{"compound": "Bi2GeSe2Te2", "space_group": "R3m, rhombohedral", "system": "atomically thin sheet, 1L", "method": "r2SCAN+rVV10", "remark": "doubtful", "EA [eV]": 4.4}
{"compound": "BaNi2P2", "space_group": "I4/mmm", "system": "(100) surface, 4.0 Å film", "method": "vdW-DF-C09", "γ_surf [J m-2]": 1.3}
{"compound": "Y2AlSi2", "space_group": "Immm", "system": "(100) surface, 6.1 Å film", "method": "DFT-PBE", "average nearest-neighbour interatomic distance [Å]": 2.699, "slab thickness d between the centres of the outermost atoms [Å]": 4.170, "shortest interatomic distance d_min [Å]": 2.432}
{"compound": "TiCoNi2Al2", "space_group": "Amm2", "method": "DFT-PBEsol", "heat of formation [eV atom⁻¹]": -0.5}
{"compound": "B2 CoHf (110)", "space_group": "Pm-3m, cubic", "system": "8.9 Å thin film", "method": "DFT-PBE", "calculated Eg [eV]": 0.0}
{"compound": "InGa2SbAs2", "space_group": "P3m1", "system": "(11-20) surface, 6.4 Å film", "method": "DFT-PBE", "EA [eV]": 4.5}
{"compound": "tetrataenite (FeNi)", "system": "(110)-oriented surface, 10.5 Å thin film", "method": "DFT-PBEsol", "average nearest-neighbour interatomic distance [Å]": 2.447, "slab thickness d between the centres of the outermost atoms [Å]": 8.719, "shortest interatomic distance d_min [Å]": 2.424}
{"compound": "CHfNZr (11-20)", "space_group": "R3m, rhombohedral", "system": "8.2 Å thin film", "method": "DFT-PBE", "vacuum work function [eV]": 3.1}
{"compound": "B2 CuSc", "space_group": "Pm-3m, cubic", "method": "PET-MAD-S 1.6 (machine-learned potential)", "Voigt–Reuss–Hill shear modulus [GPa]": 40.58, "isotropic Young's modulus in the Voigt–Reuss–Hill (VRH) scheme [GPa]": 104.6, "C11 [GPa]": 132.2, "C12 [GPa]": 57.89, "C44 [GPa]": 43.03}
{"compound": "AgCuP8Sn4Tl2", "space_group": "C2, monoclinic", "method": "PET-OMat-S (machine-learned potential)", "Voigt–Reuss–Hill shear modulus [GPa]": 26.31, "isotropic Young's modulus in the Voigt–Reuss–Hill (VRH) scheme [GPa]": 68.36, "highest Γ-point phonon frequency of the simulation cell [1/cm]": 320.4, "mixing enthalpy with respect to I-4 CuTlSn2P4 and I-4 AgTlSn2P4 [meV atom⁻¹]": 4.305}
{"compound": "Al5GaSe6", "system": "sheet", "method": "LAK", "remark": "doubtful", "EA [eV]": 3.4}
{"compound": "C6Ta5Zr", "space_group": "P-3m1, trigonal", "system": "neutral carbon-site vacancy (V_C) (site 2 of 3), 36-atom supercell, referenced to the pure elements", "method": "MACE-MPA-0 (machine-learned potential)", "ΔEf [eV]": 0.4}
{"compound": "O5Ta2", "space_group": "Cmmm, orthorhombic", "system": "chlorine dopant on an oxygen site (Cl_O) (site 3 of 3), 1 of 20 replaced", "method": "DFT-r2SCAN", "lattice constant a [Å]": 3.859, "lattice parameter b [Å]": 13.42, "lattice parameter c [Å]": 3.833, "doped-site bond distance d_avg, averaged over the 2 nearest neighbours [Å]": 2.472, "change in cell volume per atom [%]": 2.880}
{"compound": "PtCoOSe", "space_group": "R3m", "system": "(11-20) surface, 7.7 Å film", "method": "DFT-PBEsol", "average nearest-neighbour interatomic distance [Å]": 2.006, "slab thickness d between the centres of the outermost atoms [Å]": 6.734, "shortest interatomic distance d_min [Å]": 1.819}
{"compound": "O3PbSn", "space_group": "R3c, rhombohedral", "system": "neutral lead on the tin site (Pb_Sn), supercell size: 30 atoms", "method": "DFT-PBEsol", "mean radial shift ⟨Δr⟩ of the defect's first neighbours (negative if inward) [Å]": 0.076, "maximum displacement of a host atom from its unrelaxed position [Å]": 0.111}
{"compound": "Co2Pd", "space_group": "P-3m1, trigonal", "method": "DFT-PBE", "lattice constant a [Å]": 2.634, "lattice parameter c [Å]": 6.305, "ρ_calc [g/cm³]": 9.829, "average nearest-neighbour interatomic distance [Å]": 2.498, "shortest interatomic distance d_min [Å]": 2.430}
{"compound": "GeSe6Sn2", "space_group": "P-31m, trigonal", "system": "atomically thin sheet, number of layers: 2", "method": "PBE+D3(BJ)", "cleaving energy [J m-2]": 0.4}
{"compound": "ordered Mg0.5Hg0.5S", "space_group": "R3m, rhombohedral", "method": "DFT (LDA)", "calculated Eg [eV]": 0.7}
{"compound": "ordered Mg0.4Zn0.6Te", "space_group": "R3m, rhombohedral", "system": "phosphorus dopant on a tellurium site (P_Te) (site 4 of 5), 1 of 20 replaced", "method": "PET-OMAD-S (machine-learned potential)", "substitution energy E_sub [eV]": 1.2}
{"compound": "AlAsGaN", "space_group": "P3m1, trigonal", "system": "neutral arsenic-site vacancy (V_As), 36-atom supercell, referenced to the pure elements", "method": "SevenNet-l3i5 (machine-learned potential)", "ΔEf [eV]": -0.3}
{"compound": "NaLaHf2O6", "space_group": "Imm2", "method": "SevenNet-0 (machine-learned potential)", "heat of formation [eV atom⁻¹]": -3.3}
{"compound": "ordered SnS1.5Se0.5", "space_group": "Cm, monoclinic", "method": "r2SCAN+D3(BJ)", "lattice constant a [Å]": 24.95, "lattice parameter b [Å]": 3.704, "lattice parameter c [Å]": 6.403, "angle β between the conventional lattice vectors a and c [°]": 104.8}
{"compound": "ordered Hf0.25Zr0.25Ti0.5Si2", "space_group": "Cm, monoclinic", "method": "DFT (LDA)", "calculated Eg [eV]": 0.0}
{"compound": "alpha-AlLiO2 (11-20)", "system": "5.7 Å thin film", "method": "DFT-PBE", "average nearest-neighbour interatomic distance [Å]": 1.850, "slab thickness d between the centres of the outermost atoms [Å]": 4.286, "shortest interatomic distance d_min [Å]": 1.773}